Be₂(BO₃)(OH)·H₂O (P1)
functional: HSE
theoretical minimum direct band gap: 7.70 eV

Cs₂TaNiSe₄ (C2/c), (2 0 3̄) slab
functional: r²SCAN+rVV10
surface energy: 0.27 J/m²

cadmium pyrophosphate (C2/c)
functional: r²SCAN
bulk modulus K: 105 GPa

CaAu6 (C2/c), (111) surface
functional: r²SCAN
surface energy: 0.90 J/m²